Calculated properties

r2SCAN with semicore states predicts that a Ga atom (bonded to 4 O at 1.80 to 1.85 Å) in a-InGaZnO4 cooled at a rate of 3 × 10¹² K/s (quenched sample no. 4, free of defects) (remark: such values missed their lab check; a learned potential made the glass) has a quadrupole interaction constant C_Q of the ⁷¹Ga nucleus of 12.2 MHz.